- GaInSTe (P-6m2), Bi substituting for Te, site fraction 1/8: r2SCAN+D3(BJ)-ATM substitution energy 1.2 eV
- PdCoSi<sub>4</sub> (R-3m): MACE-MPA-0 (machine-learned potential) lowest zone-centre optic mode frequency (negative when imaginary) 82.18 cm⁻¹
- TiHf<sub>3</sub>C<sub>2</sub>N<sub>2</sub> (P4/mmm), neutral C vacancy defect (next to 6 Hf), 32-site supercell, all Δμ = 0 relative to the elemental phases: WC (remark: doubtful: it includes the strain energy of another functional's geometry) E<sub>f</sub> 2.0 eV
- CsKPdH4 (I-4m2), Rb substituting for Cs, 1 in 4: rVV10 calculated largest energy gap near the Fermi level 2.351 eV, calculated energy gap between occupied and unoccupied states 2.351 eV
- Ni<sub>5</sub>Co (001) surface (P2/m), slab thickness = 12.0 Å: vdW-DF-cx (remark: doubtful: it includes the strain energy of another functional's geometry) specific surface energy 2.6 J/m²
- TcBa<sub>3</sub>O<sub>6</sub> (010) surface (C2/m), slab thickness = 12.0 Å: r2SCAN average nearest-neighbor distance ⟨d<sub>NN</sub>⟩ 2.117 Å, distance between the top and bottom atomic planes of the slab 11.23 Å, shortest interatomic contact 1.769 Å
- Y4Zn4AlPb (P4/m): r2SCAN+SOC (remark: doubtful: it includes the strain energy of another functional's geometry) energy of mixing ΔE<sub>mix</sub> (reference states: Y<sub>2</sub>Zn<sub>2</sub>Pb and Y<sub>2</sub>Zn<sub>2</sub>Al, both in space group P4/mbm) -15.82 meV/atom
- FeY<sub>2</sub>C<sub>2</sub> (C2/m): HSE06 calculated bandgap energy 0.0 eV
- Bi<sub>5</sub>Ba<sub>8</sub>Se (I-4), neutral Bi vacancy defect (site 1 of 2), 28-site supercell, all Δμ = 0 relative to the elemental phases: r2SCAN+SOC (remark: doubtful: it includes the strain energy of another functional's geometry) E<sub>f</sub> 2.0 eV
- Zn<sub>9</sub>Cu<sub>3</sub>Mg (P-1), neutral Zn vacancy defect (14-fold site), 26-site supercell, all Δμ = 0 relative to the elemental phases: vdW-DF-C09 (remark: doubtful: it includes the strain energy of another functional's geometry) E<sub>f</sub> 1.1 eV
- Hf3Ti3VN7 (R3m), Mo substituting for Hf (site 1 of 3), 16.7% Mo: SOGGA11 DOS within ~0.4 eV of E<sub>F</sub> 0.465 states/eV per atom
- LuYLa<sub>2</sub>O<sub>6</sub> (P2<sub>1</sub>/c), neutral O vacancy defect (site 3 of 3), 40-site supercell, all Δμ = 0 relative to the elemental phases: HSE06 E<sub>f</sub> 6.6 eV
- Ta3Si2 (P4/mbm): PBEsol Debye temperature Θ<sub>D</sub> from the average sound velocity 408.5 K
- Ga6AlAs5Sb2 (P1), Si substituting for Sb (next to 3 Al and 1 Ga), 1 in 6: r2SCAN+SOC (remark: doubtful: it includes the strain energy of another functional's geometry) substitution energy 0.7 eV
- GaAlS<sub>3</sub> (Cc): SevenNet-0 (machine-learned potential) bulk modulus B<sub>0</sub> 27 GPa
- CoNi2 (C2/c): PBEsol+DMFT largest screened d-shell local moment in the paramagnetic phase 1.219 μB, largest instantaneous d-electron local moment 1.735 μB, mass enhancement m*/m 2.732